Computed values

1. Bi1 Ga1 O6 Te1 (P312): r2SCAN rms displacement along one axis at 0 K (Bi) 0.032 Å, rms displacement along one axis at 0 K (Ga) 0.037 Å, rms displacement along one axis at 0 K (Te) 0.029 Å, rms displacement along one axis at 0 K (O) 0.055 Å